Within MACE-MPA-0+D3(BJ) (machine-learned potential), the point defect V(O)^× (site 1 of 2) in AlLaO3 (Imma, orthorhombic) (relative to the pure elements, supercell of 40 atoms) is found to have a defect formation enthalpy ΔHf of 6.34 eV. Within r2SCAN+D3(BJ), the point defect Zn(i)^× in ZnSe (I-4m2, tetragonal) (32-atom supercell at +1.2% equibiaxial strain parallel to (001), Se-rich growth conditions) (remark: doubtful: it includes the strain energy of another functional's geometry) is found to have a defect formation enthalpy ΔHf of 4.77 eV. A neutral Rh vacancy in RhAl5 (Amm2) (36-atom cell, Rh-rich) was studied in GGA-PBE (remark: doubtful: it includes the strain energy of another functional's geometry), where its defect formation enthalpy ΔHf equals 2.66 eV. Within DFT-LDA, the point defect V(Na)^× in ReNaO4 (C2/c, monoclinic) (relative to the pure elements, supercell of 24 atoms) (remark: doubtful: it includes the strain energy of another functional's geometry) is found to have a defect formation enthalpy ΔHf of 5.99 eV.